Simulation summary

We ran r2SCAN, against HSE06's band edges on Rb on Ba's site in tetragonal BaO2 (I4/mmm) and found that its acceptor energy level E<sub>A</sub> measured from the top of the valence band is 1.36 eV, its depth of the defect's deepest level from the nearer band edge is 1.36 eV, its defect luminescence band maximum is 1.22 eV and its classical capture barrier is 0.30 eV.
We ran the study of doping limits (r2SCAN+rVV10, against HSE06's band edges) on ordered ZnGe<sub>0.5</sub>Si<sub>0.5</sub>N<sub>2</sub> (#4) and found that its n-type pinning energy below the CBM is 0.58 eV and its E<sub>F</sub> − E<sub>V</sub> at the p-type doping limit is 1.47 eV.
We ran DFT-r2SCAN on a neutral Zn vacancy in ZnAu<sub>7</sub> (#225) (at the Zn-rich extreme) and found that its E<sub>f</sub> is 0.81 eV.
We ran the study of adsorption in HSE06+D4 (starting from r2SCAN's structures) on the (100) surface of GeSi7 (P-43m) and found that its adsorption energy E<sub>ads</sub> of CO calculated using HSE06 with the D4 dispersion correction is -1.08 eV.
We ran DFT-r2SCAN on CsCl-type RuHf and found that its shear elastic modulus is 109 GPa and its Young's modulus E is 278 GPa.
We ran DFT-r2SCAN on ordered Sr<sub>1.75</sub>Ca<sub>0.25</sub>MnFeO<sub>6</sub> (#160) and found that its net magnetization is 0.55 Bohr magnetons per atom.
When InRh<sub>2</sub>Th (#194) is calculated with DFT-r2SCAN, the shear elastic modulus is 31 GPa and the Young's modulus E is 86 GPa.
We ran DFT-r2SCAN on LaGd3Mo6O24 (P1) and found that its heat of formation is -2.71 eV/atom.